1. Ba2MgAlTe5 (Cmc21, #36): r2SCAN+rVV10 volume 34.2 Å³/atom
2. Fr4TiSe4 (I-42m, #121): r2SCAN+rVV10 nearest neighbours (Ti–Se) 2.40 Å, nearest neighbours (Fr–Se) 3.70 Å